Calculated properties

Within ωB97X-D3(BJ), gaseous Al(iBu)Cl2⁻ (doublet, anion of: dichloro(isobutyl)aluminium) is found to have a distance from central Al to ligand C of 2.001 angstrom, a distance from central Al to ligand Cl of 2.219 angstrom, a smallest C–Al–Cl bond angle of 108 °, a largest ∠C–Al–Cl of 109 ° and a chlorine–aluminum–chlorine angle of 106 °. Within HSE06-D3//r²SCAN+rVV10, HNEtMe adsorbed on α-cristobalite SiO2(101) with 2.4 OSiMe3 and 2.4 OH per nm² (coverage 0.61 per nm², intact) (remark: not checked against measurements; distant slab atoms move, so it may depend on the cell's size; one of several forms of this termination) is found to have an adsorption energy, negative when adsorption is favourable of -0.71 eV.